| crystal | symmetry | case | theory | remark | E_form [eV/atom] | measured |
|---|---|---|---|---|---|---|
| ZrTi2NiSi4 | Pmm2 | - | DFT (LDA) | - | -0.54 | - |
| Zr₂VN | P6₃/mmc | - | RPBE | doubtful: it includes the strain energy of another functional's geometry | -0.67 | - |
| Ge3Pb2C3 | P3m1 | - | DFT-r2SCAN | doubtful: it includes the strain energy of another functional's geometry | 0.42 | - |
| RbLiTaNbO6 | R3m | - | MACE-MPA-0+D3(BJ) (machine-learned potential) | - | -2.67 | - |
| YSc₃Al₂N₆ | P3m1 | P3m1 configuration, 8% heteroatomic pairs | DFT-PBEsol | doubtful: it includes the strain energy of another functional's geometry | -1.68 | - |
| Hg₄PTe₂Br | Pmm2 | - | DFT-PBE | - | -0.15 | - |
| FePtPdNi | Pmmm | - | DFT-PBEsol | - | -0.13 | - |
| V₅Si₃ | P6₃/mcm | - | PET-OMat-S (machine-learned potential) | - | -0.54 | V5Si3 (I4/mcm): formation enthalpy = -400 kJ/mol (298 K) |